Simulation summary

Q: What does DFT (PBEsol) give for anatase TiO2 with 2 Lu for Ti and 1 O vacancy in 16 formula units (lowest arrangement found, stress-free, space group P1, the ideal anatase cell's axes a ≤ b) (remark: not checked against measurements; functionals disagree on whether it's polar; the cell is polar, so this may be a frozen ferroelectric's response; includes local shifts around the defects)?
A: The ionic polarization from formal charges is 2.1 μC/cm².

Q: What does DFT (PBEsol) give for the band of the O-H stretch of hydrogen-bonded OH bonded to Hf and Si (one mode per cell) at the reacting site after the step O-H* + HfCl4 → O-HfCl3* + HCl on amorphous SiO2 surface model (OH coverage = 4.1 nm⁻²) (1.5 nm² supercell) (remark: not checked against measurements; one small patch, and a learned potential made the glass; the product may have lower forms; rough, from few k-points)?
A: The infrared intensity (per cell, summed over both in-plane directions) is 1500 km/mol.

Q: What does r2SCAN+rVV10 give for a free-standing (100) film of 6 cation layers cut from monoclinic (P21/c) Hf0.5Zr0.5O2 (Hf and Zr in alternate planes, with 2 H2O taken up on each face per 27 Å² cell) (remark: the same calculation in HSE06 missed its lab check; sensitive to the arrangement of H; the k-mesh can miss a band edge)?
A: The ionisation energy (from the bulk band edge, mean of both faces) is 6.76 eV.

Q: What does DFT (PBEsol) give for the step along [1-210] (that of faces tilted towards (10-10)) on the (10-11) surface of Ru (P63/mmc) (unreconstructed, terrace ending in a close pair of planes, one layer high, from the vicinal (30-32) surface with terraces 13.4 Å wide, second lowest-energy edge termination in PBEsol, whose least coordinated atom is Ru with 6 neighbours, for the Ru atom with 6 neighbours within 3.15 Å)?
A: The outward displacement from the bulk site (normal to the vicinal surface) is -0.14 Å, the mean change in its bond lengths from the bulk is -2.7 % and the centre of its occupied d states (relative to the Fermi level) is -2.33 eV.